First-principles data

| Compound | Space group | Case | Functional | Remark | Result |
|---|---|---|---|---|---|
| MnAu2Al | Fm-3m | - | DFT (r2SCAN) | - | mean density of states in a window of roughly ±0.2 eV centred on EF 0.351 states/eV per atom; mean carrier speed at the Fermi energy 9.412 10⁵ m/s; degree of spin polarisation around EF -29.98 %; maximum spin magnetic moment on a single atom 3.973 μB |
| In₂Sb₂AlP₅ | No. 8 | - | DFT (PBEsol) | - | average distance from the Sb site to its 4 nearest neighbors 2.639 Å |
| Mg₅Zn₂O₇ | No. 12 | +1.5% biaxial strain in the (100) plane | DFT (PBE) | - | calculated band gap 2.64 eV |
| ZnIn2P2Br2 | R3m | - | DFT (r2SCAN) | doubtful: it includes the strain energy of another functional's geometry | ΔHf -0.39 eV per atom |
| Hg₂ZnSeTe₂ | No. 44 | - | DFT (PBE) | - | ΔHf -0.28 eV per atom |
| CaSiO₃ | No. 221 | on the lattice of PbSiO3 | PBE0@PBE | - | calculated minimum direct energy gap 5.323 eV |
| L12 NiPt3 | Pm-3m | -1.2% biaxial strain in the (110) plane | MACE-MPA-0 (machine-learned potential) | - | E(ε) − E(0) 4.490 meV atom⁻¹; mean biaxial stress (tension positive) -4.057 GPa |
| CdSnP₂ | No. 156 | +0.5% uniaxial strain along [11-20] | PBE+D3(BJ) | - | mean density of states in a window of roughly ±0.2 eV centred on EF 0.138 states/eV per atom |
| TaAl₅ | No. 167 | +2.25% uniaxial strain along [0001], other dimensions held | DFT-LDA | doubtful | E(ε) − E(0) 6.677 meV atom⁻¹ |
| ZnHgBr₄ | - | isolated sheet, +3.6% biaxial strain in its plane | HSE06@PBE | - | calculated band gap 3.19 eV |
| Sr₃ZrRhO₇ | No. 107 | - | SevenNet-0 (machine-learned potential) | - | ΔHf -2.48 eV per atom |
| SrY₂SnO₆ | No. 155 | - | DFT (PBE) | - | electron effective mass 0.43 m_0 |
| Ag₂H₂PCl | No. 38 | - | PBE+D3(BJ) | - | V/N 15.1 Å³/atom |
| LaZn₂GaAs | No. 129 | - | DFT (PBEsol) | - | ΔHf -0.53 eV per atom |
| FeNi₃B₂ | No. 42 | - | PET-OMat-S (machine-learned potential) | - | Hill-averaged shear modulus GH 97.33 GPa; E_VRH 257.9 GPa |
| Ga₂SbCl | No. 187 | - | DFT-LDA | - | mean density of states in a window of roughly ±0.2 eV centred on EF 0.259 states/eV per atom |